Computed values

GGA-PBEsol predicts that monoclinic ordered Ga6Te0.5Se2.5S2 (space group P2/m) has an electronic DOS in a window of about ±0.4 eV centered on the Fermi energy of 0.323 states/eV per atom and an energy of mixing ΔE_mix (reference states: Ga6Se3S2 and Ga6Te3S2, both in space group R-3m) of 3.366 meV atom⁻¹. r2SCAN+SOC gives a neutral Hf vacancy in hexagonal InZr3Hf3 (space group P63/m) (calculated in a cell of 28 atoms) an electronic DOS in a window of about ±0.4 eV centered on the Fermi energy of 0.929 states/eV per atom. DFT-LDA gives As-site Sb in hexagonal NiCeAs (space group P-6m2) (1 out of 8) an electronic DOS in a window of about ±0.4 eV centered on the Fermi energy of 2.774 states/eV per atom, a spin polarization near E_F of 25.20 %, a net μ_spin per cell of 2.732 μB and a largest atomic spin magnetic moment of 0.294 μB. GGA-PBEsol predicts that tetragonal In2Rh3Ti (space group P4/mmm) has an electronic DOS in a window of about ±0.4 eV centered on the Fermi energy of 0.563 states/eV per atom, a G_Hill of 62.72 GPa, an E_VRH of 168.7 GPa, a C11 of 266.2 GPa, a C12 of 122.1 GPa and a C13 of 161.7 GPa. GGA-PBEsol gives Ra-site Gd in tetragonal NbVRa2O6 (space group I4/mmm) (1 out of 6) (remark: not the ground state; doubtful) an electronic DOS in a window of about ±0.4 eV centered on the Fermi energy of 0.531 states/eV per atom and a net μ_spin per cell of 12.53 μB. r²SCAN gives Ta-site W in triclinic Ta2Cr2C3 (space group P-1) (1 out of 10) an electronic DOS in a window of about ±0.4 eV centered on the Fermi energy of 0.491 states/eV per atom. HSE gives tetragonal GaPdRhBa2 (space group P4/nmm) an electronic DOS in a window of about ±0.4 eV centered on the Fermi energy of 0.356 states/eV per atom. SG4 predicts that a neutral Ga vacancy (next to 6 Ga and 6 Ti) in hexagonal GaNbTiC (space group P-6m2) (calculated in a cell of 32 atoms) has an electronic DOS in a window of about ±0.4 eV centered on the Fermi energy of 0.418 states/eV per atom. MVS gives neutral interstitial La in trigonal IrLa6Te2 (space group P31m) (calculated in a cell of 27 atoms) an electronic DOS in a window of about ±0.4 eV centered on the Fermi energy of 0.918 states/eV per atom. r²SCAN gives neutral interstitial Sr in rhombohedral ZnIr2Sr (space group R-3m) (calculated in a cell of 32 atoms) an electronic DOS in a window of about ±0.4 eV centered on the Fermi energy of 0.625 states/eV per atom. HSE gives N-site B in tetragonal manganese mononitride (space group I4/mmm) (1 out of 16) an electronic DOS in a window of about ±0.4 eV centered on the Fermi energy of 0.218 states/eV per atom, a spin polarization near E_F of -1.99 %, a net μ_spin per cell of 1.407 μB and a largest atomic spin magnetic moment of 3.579 μB. HSE gives hexagonal InRuZr6Si (space group P-6) an electronic DOS in a window of about ±0.4 eV centered on the Fermi energy of 0.846 states/eV per atom, a G_Hill of 48.80 GPa, an E_VRH of 128.1 GPa, a largest normal-mode wavenumber at the simulation cell's Brillouin-zone center of 304.0 1/cm, an energy of mixing ΔE_mix (reference states: Zr6RuSi2 and Zr6RuIn2, both in space group P-62m) of -8.480 meV atom⁻¹ and a ν (Hill average) of 0.312. HSE gives Ru-site Cu in tetragonal Zn2Ru2CaB (space group P4/mmm) (1 out of 8) an electronic DOS in a window of about ±0.4 eV centered on the Fermi energy of 0.296 states/eV per atom. rev-vdW-DF2 predicts that Se substituting for S (site 7 of 10) in HfZr3NbS10 (space group P3m1) (1 in 30) has an electronic DOS in a window of about ±0.4 eV centered on the Fermi energy of 0.222 states/eV per atom. GGA-PBEsol predicts that a neutral Fe vacancy in FeBiO4 (space group Cmmm) (24-atom cell) has an electronic DOS in a window of about ±0.4 eV centered on the Fermi energy of 0.307 states/eV per atom, a spin polarization near E_F of -20.51 %, a net μ_spin per cell of 9.612 μB and a largest atomic spin magnetic moment of 2.866 μB. HSEsol gives Zn-site Ag (site 3 of 3) in tetragonal AlZn4Au3Y2 (space group P-4m2) (1 out of 16) an electronic DOS in a window of about ±0.4 eV centered on the Fermi energy of 0.396 states/eV per atom.